First-principles data

Formula & Symmetry & System & Functional & Result & experimental value \\
\hline
Ba3P2F4 & C222 & gap: HSE06, wavelength: 589, thickness: 500 & an independent-particle absorption spectrum (r2SCAN, shifted to HSE06's gap) & calculated absorption onset offset E$_{onset}$ − E$_g$ 0.00 eV; refractive index at 589 nm 2.27; double refraction for 589 nm light 0.453 & - \\
monoclinic O3 V2 & C2/c, No. 15 & gap: own, wavelength: 589, thickness: 500 & r2SCAN+U & calculated absorption onset offset E$_{onset}$ − E$_g$ 0.10 eV; calculated Kane parameter E$_p$ for the transition across the lowest direct bandgap 0.14 eV; refractive index at 589 nm 2.45; double refraction for 589 nm light 0.507 & - \\
orthorhombic Hf1 O6 W1 Zn1 & Pbcn, No. 60 & gap: HSE06, wavelength: 480, thickness: 500 & an independent-particle absorption spectrum (r2SCAN, shifted to HSE06's gap) & calculated absorption onset offset E$_{onset}$ − E$_g$ 0.09 eV; refractive index at 480 nm 2.22; double refraction for 480 nm light 0.118 & - \\
rhombohedral Al4 As4 Ca1 Cd7 S8 & R3m, No. 160 & gap: HSE06, wavelength: 589, thickness: 500 & an independent-particle absorption spectrum (r2SCAN+rVV10, shifted to HSE06's gap) & calculated absorption onset offset E$_{onset}$ − E$_g$ 0.12 eV; refractive index at 589 nm 2.70; double refraction for 589 nm light 0.003 & - \\
chalcopyrite LiInSe2 & I-42d & gap: G0W0, wavelength: 589, thickness: 500 & an independent-particle absorption spectrum (r2SCAN, shifted to G0W0's gap) & calculated absorption onset offset E$_{onset}$ − E$_g$ 0.06 eV; refractive index at 589 nm 2.36; double refraction for 589 nm light 0.010 & LiInSe2 (Pna21): refractive index 2.5178 (single crystal, at 550 nm, middle principal value, as-grown crystal, n_Y) \\
BaRuF5 & P212121 & gap: HSE06, wavelength: 589, thickness: 500 & an independent-particle absorption spectrum (r2SCAN, shifted to HSE06's gap) & calculated absorption onset offset E$_{onset}$ − E$_g$ 0.09 eV; refractive index at 589 nm 1.78; double refraction for 589 nm light 0.112 & - \\
tetragonal Ca1 La2 Te4 & I$\bar{4}$2d, No. 122 & gap: HSE06, wavelength: 589, thickness: 500 & an independent-particle absorption spectrum (r2SCAN, shifted to HSE06's gap) & calculated absorption onset offset E$_{onset}$ − E$_g$ 0.22 eV; refractive index at 589 nm 3.69; double refraction for 589 nm light 0.052 & - \\
trigonal Br9 Cs3 Sb2 & P$\bar{3}$m1, No. 164 & gap: G0W0, wavelength: 589, thickness: 500 & an independent-particle absorption spectrum (r2SCAN+rVV10, shifted to G0W0's gap) & calculated absorption onset offset E$_{onset}$ − E$_g$ 0.07 eV; refractive index at 589 nm 2.19; double refraction for 589 nm light 0.008 & - \\